hybrid DFT (HSE06) gives the chlorine–silver complex (Cl_S–Ag_Zn) in zinc-blende ZnS a net spin moment (charge +1) of 1 μB and a net spin moment (charge 0) of 0 μB. DFT (r2SCAN) gives tetragonal Sc4In2O(103) surface in I4/mmm, tetragonal (ScO termination above In and, on the other side, In termination above 3 Sc) a mean surface energy of 1.42 J/m² and a mean tensile surface stress averaged over directions of 0.5 N/m. hybrid DFT (HSE06) gives the oxygen–boron complex (O_As–B_Ga) in GaAs (remark: B_Ga–O_As(-3) has rearranged away from the named sites) a net spin moment (charge -3) of 0 μB. r2SCAN+U gives huntite-type LaFe3(BO3)4(01-12) surface (half a layer of O termination above FeB, half a layer of O and O) a moment within spheres of topmost atoms (Fe) of 3.79 μB. r2SCAN+U gives the (0001) surface of Ca4MnF10 in R-3m (ending in F over Ca, F, F, Ca, F and F) a tensile surface stress averaged over directions of 1.8 N/m. DFT (r2SCAN) predicts that a random substitutional alloy of Sc2.5Zr2.5Sn3 in P6_3/mcm, hexagonal has a formation energy of -0.68 eV per atom. hybrid DFT (HSE06) predicts that the silicon–sulfur complex (Si_Ga–S_O) in β-Ga2O3 in C2/m, monoclinic has a binding energy (positive if they attract) (Fermi level at mid-gap) of -0.49 eV, a binding energy (positive if they attract) (Fermi level at the conduction band's bottom) of -0.49 eV and a binding energy (positive if they attract) (between neutral defects) of -0.49 eV. r2SCAN+rVV10 predicts that tetragonal BaGaAlSe4(210) surface in P4/nbm, tetragonal (BaSe (out of BaGaAlSe2) termination above Se, GaAlSe (out of BaGaAlSe2) and Se) has an outer atoms move out from slab middle (Se) of -0.01 Å and an outer atoms move out from slab middle (Ba) of -0.50 Å. r2SCAN with HSE06 band edges predicts that a lanthanum vacancy (V_La) in monoclinic RbLaW2O8 in C2/m, monoclinic (at the chemical potential limit most favorable to the defect) (remark: further charges may be stable) has a formation energy with Fermi level at valence band top (charge -3) of 10.68 eV. DFT (r2SCAN) gives the (001) surface of TlAgSe in Pnma (ending in Tl over Se) an outer atoms move out from slab middle (Tl) of -0.32 Å. r2SCAN+rVV10 with HSE06 band edges gives an interstitial hydrogen atom (H_i) in r-BS in R-3m, rhombohedral a zero phonon line (hole capture at charge 0) of 1.57 eV and a relaxation energy (hole capture at charge 0) of 1.79 eV. r2SCAN+rVV10 gives a small hole polaron in monoclinic Mg2CdTe3 in Cc, monoclinic (remark: no self-trapped carrier was found) a trapping energy of 0.00 eV. hybrid DFT (HSE06) predicts that the (01-12) surface of MgS in R3m (ending in half a plane of S over Mg, S, Mg and S, from the bulk band edges) has an electron affinity of 2.87 eV. r2SCAN+rVV10 predicts that orthorhombic AlPS4(001) surface in P222, orthorhombic (2 S termination above AlP and 2 S, from the bulk band edges) has an electron affinity of 3.50 eV. r2SCAN with HSE06 band edges gives O vacancy in Sm(IO3)3 in P21/c (site 4e at 0.23 0.21 0.83, in equilibrium with the phases into which the crystal would decompose) (remark: further charges may be stable) a formation energy with Fermi level in mid gap of 1.68 eV. r2SCAN+rVV10 with HSE06 band edges gives a rhenium atom occupying a tungsten lattice site (Re_W) in 2H-WSe2 a zero phonon line (hole capture at charge 0) of 1.07 eV, a relaxation energy (hole capture at charge 0) of 0.23 eV, a mean phonon energy (hole capture at charge 0) of 16 meV, a lower bound on the Huang Rhys factor (hole capture at charge 0) of 14.1, a classical barrier to nonradiative capture (hole capture at charge 0) of 0.77 eV and an emission peak if radiative (hole capture at charge 0) of 0.84 eV.